First-principles data

r²SCAN predicts that the Cr 2p core level of Cr3IrN (Pm-3m) (reference: chromium, in space group 229) has a Fermi-level-referenced binding energy (BE) of 573.49 eV, a XPS binding energy shift of -0.77 eV, a ΔBE (initial-state contribution) of -0.55 eV and a screening contribution to ΔEB of -0.21 eV.

HSE06 + SOC gives holes in HfSeS (P3m1) a maximum PF/τ at room temperature of 6.1 ×10¹⁰ W/(m K² s), a maximum PF/τ at 600 K of 19 ×10¹⁰ W/(m K² s) and a maximum PF/τ at 900 K of 38 ×10¹⁰ W/(m K² s).

r²SCAN predicts that CaAg2O4 (I4_1/a) has a maximum phonon frequency of 651 cm-1, a highest Γ-point LO phonon wavenumber of 651 cm-1, an average phonon frequency ⟨ω⟩ of 332 cm-1, a Debye temperature θD from the average phonon frequency of 636 K, a widest phononic band gap of 57 cm-1 and a vibrational energy at 0 K of 61.7 meV per atom.

HSE06 predicts that Tl2BeF4 (Pnma) has an ε∞ of 2.95, a refractive index of 1.72, a Δn of 0.007, a below-gap reflectance of 0.070 and an electronic polarizability of 10.8 Å³ per formula unit.

r²SCAN gives HfPN3 (C2/c) an ε∞ of 6.23, a lattice contribution to the static dielectric constant of 13.0, a refractive index of 2.50, a Δn of 0.148, a below-gap reflectance of 0.183 and an electronic polarizability of 8.20 Å³ per formula unit.

r²SCAN predicts that Y3Mg3PdGe2 (P-62m) has a λep of 0.20, a relative contribution of the three lowest phonon branches to λ of 16 %, a superconducting Tc of 0.00 K, a superconducting critical temperature Tc (anisotropic calculation) of 0.00 K, a γ (with electron-phonon mass enhancement) of 6.7 mJ/(K² mol of formula units) and a N(EF) for both spins of 0.26 per eV per atom.

r²SCAN gives MgTeO4 (P2_1/c) (evaluated at temperature T = 600 K) a lattice thermal conductivity κL of an individual 100 nm crystallite along the a axis of 4.7 W/(m K), a b-axis κph within one 100 nm crystallite of 6.3 W/(m K) and a κL along c in a single 100 nm grain of 8.3 W/(m K).

r²SCAN gives PtSnS (Pca2_1) a static dielectric constant of 23.3.